Simulation summary

Q: What does r2SCAN with spin–orbit coupling give for electrons in Cu2BeSiS4 (I-42m)?
A: The Seebeck coefficient α for a doping density of 1e+18/cm³ at 600 K is -661 uV/K, the Seebeck coefficient α for a doping density of 1e+19/cm³ at 600 K is -464 uV/K, the Seebeck coefficient α for a doping density of 1e+20/cm³ at 600 K is -280 uV/K and the Seebeck coefficient α for a doping density of 1e+21/cm³ at 600 K is -150 uV/K.

Q: What does r2SCAN meta-GGA give for Zr3Cu4Ge2 (P-62m)?
A: The plasma frequency is 2.1 eV, the Fermi-surface rms of the electron group velocity is 0.27 ×10⁶ m/s, the D(EF) including both spins is 0.37 per eV per atom, the electron-phonon coupling strength is 0.29, the transport EPC parameter is 0.31 and the phonon energy at 50% of the integrated transport EPC strength λtr is 17 meV.

Q: What does HSE06 with spin–orbit coupling give for free holes in Ba3In2O5F2 (I4/mmm, No. 139)?
A: The Seebeck coefficient α for a doping density of 1e+18/cm³ at 600 K is 623 uV/K, the Seebeck coefficient α for a doping density of 1e+19/cm³ at 600 K is 424 uV/K, the Seebeck coefficient α for a doping density of 1e+20/cm³ at 600 K is 226 uV/K and the Seebeck coefficient α for a doping density of 1e+21/cm³ at 600 K is 53 uV/K.

Task: estimate the r2SCAN+U and HSE06 result for MnPtTeO6 (P-31c).
Answer: static dielectric constant κ 10.5

Q: What does r2SCAN and HSE06 give for CoCr2Se3S (Cm) (remark: signs depend on the cell's orientation)?
A: The piezoelectric constant e11 is 0.00 C m⁻², the piezoelectric constant e12 is -0.07 C m⁻², the piezoelectric constant e13 is 0.07 C m⁻², the piezoelectric constant e15 is 0.08 C m⁻², the piezoelectric constant e24 is 0.01 C m⁻² and the piezoelectric constant e26 is 0.02 C m⁻².

Task: estimate the r2SCAN+U result for Ag2CoScF7 (Imma, No. 74).
Answer: percent change in lattice parameter a per 1% change in volume 0.23, relative change in lattice constant b (%) for a volume expansion of 1% 0.31 and percent expansion of the c axis for 1% volume expansion 0.46

Q: What does HSE06 with spin–orbit coupling give for negative charge carriers (e⁻) in Ag2HgSnS4 (I-42m, No. 121)?
A: The Seebeck coefficient α for a doping density of 1e+18/cm³ at 600 K is -334 uV/K, the Seebeck coefficient α for a doping density of 1e+19/cm³ at 600 K is -156 uV/K and the Seebeck coefficient α for a doping density of 1e+20/cm³ at 600 K is -51 uV/K.

Task: estimate the r2SCAN+U and PBEsol+U result for Y5V2O12 (C2/m, No. 12) (remark: has imaginary modes).
Answer: high-frequency dielectric constant 6.68, refr. index 2.58, linear birefringence 1.061, below-gap reflectance 0.195, electronic part of the polarisability (αel) 37.7 Å³ per formula unit and ωLO,max 747 cm-1